First-principles data

formula  space group  case  method  remark  ΔE_f [eV]
ordered ZnS0.25Te0.75  Amm2  neutral tellurium antisite on the zinc site (next to 1 S and 3 Te), 32-atom cell, chemical potentials of the pure elements  AM05  doubtful: it includes the strain energy of another functional's geometry  2.4
As1 In4 P2 Sb1  Cm  neutral copper interstitial, 32-atom cell, chemical potentials of the pure elements  PBEsol+D3(BJ)  doubtful: it includes the strain energy of another functional's geometry  1.3
Al3 Cu2 Sr1  Cmcm  neutral strontium vacancy, 24-atom cell, chemical potentials of the pure elements  HSE  doubtful: it includes the strain energy of another functional's geometry  2.3
I10 Ru1 Y6  P-1  neutral argon interstitial, 34-atom cell, chemical potentials of the pure elements  HSE  doubtful: it includes the strain energy of another functional's geometry  1.1
Au4 Mg6 Sr1  P-6m2  neutral oxygen interstitial, 33-atom cell, chemical potentials of the pure elements  HSE  doubtful: it includes the strain energy of another functional's geometry  -3.0
K1 O3 Ru1  R-3  neutral potassium vacancy, 70-atom cell, chemical potentials of the pure elements  r²SCAN  doubtful: the cells may differ in a second way, such as a distortion that only some of them made, so their differences needn't come from the stated change  2.4
Mg2Cd2S3Te  Cmmm  neutral Te vacancy, 32-atom cell, from the pure elements  HSE  doubtful: it includes the strain energy of another functional's geometry  1.4
Ca1 Mg11 Pd1  C2/m  neutral palladium vacancy, 52-atom cell, chemical potentials of the pure elements  r²SCAN+rVV10  doubtful: it includes the strain energy of another functional's geometry  2.4
Al1 In1 P1 Sb1  Pmc21  neutral antimony antisite on the indium site, 32-atom cell, chemical potentials of the pure elements  r²SCAN  -  1.8
Cu9 Pd2 Rh1  P4/mmm  neutral rhodium vacancy, 48-atom cell, chemical potentials of the pure elements  vdW-DF2  doubtful: it includes the strain energy of another functional's geometry  -0.4
CuPS  Pnma  neutral S-on-P antisite, 24-atom cell, from the pure elements  HSE  doubtful: it includes the strain energy of another functional's geometry  1.5
Sb2 Te1 Zn1  R3m  neutral zinc antisite on the tellurium site, 28-atom cell, chemical potentials of the pure elements  r²SCAN+D3(BJ)  -  3.1
Ca2 Ge1 Ir2 Si1  P4mm  neutral hydrogen interstitial, 24-atom cell, chemical potentials of the pure elements  r²SCAN+SOC  doubtful: it includes the strain energy of another functional's geometry  -0.5
ordered W0.5Mo0.5Si  P4mm  neutral tungsten antisite on the silicon site (next to 2 Mo, 8 Si and 4 W), 32-atom cell, chemical potentials of the pure elements  r²SCAN+SOC  doubtful: it includes the strain energy of another functional's geometry  2.7
Al1 In2 N7 Sc4  C2/m  neutral nitrogen vacancy (next to 2 Al, 2 In and 2 Sc), 42-atom cell, chemical potentials of the pure elements  r²SCAN+D3(BJ)-ATM  -  3.0
Au1 Ga4 La2 Rh3  P-4m2  neutral oxygen interstitial, 30-atom cell, chemical potentials of the pure elements  GGA-PBEsol  -  -2.8